Calculated properties

1. SnSiO4 (P-421m), (100) surface, 6.8 Å film: HSE06@PBE E<sub>vac</sub> − E<sub>VBM</sub> 9.05 eV
2. rhombohedral NaSSbSe (11-20) (R3m), film 10.2 angstroms in thickness: HSE06@PBE E<sub>vac</sub> − E<sub>VBM</sub> 5.02 eV